Calculated properties

We ran r²SCAN on AgCuPtF6 (space group P42nm, no. 102) and found that its average electron effective mass is 1.50 m₀.
When olivine NiPO4 is calculated with HSE, the maximum magnitude of the atomic-sphere moment μ(Ni) is 1.06 μB.
We ran r²SCAN on RuSi4P4 (space group P1, no. 1) and found that its elastic modulus c45 is 12.1 GPa, its elastic modulus c46 is -15.4 GPa and its elastic modulus c56 is -3.5 GPa.
When Cr2Co3Ir3 (space group P-6m2) is calculated with r²SCAN, the calculated band gap is 0.00 eV.